With PET-OMAD-S (machine-learned potential), we obtain for BaSrNiSbO6 in F-43m, cubic (remark: doubtful: the cell and its end members may not have kept one structure) a ΔH_mix relative to Ba2NiSbO6 (Fm-3m) and Sr2NiSbO6 (Fm-3m) of 7.407 meV/atom.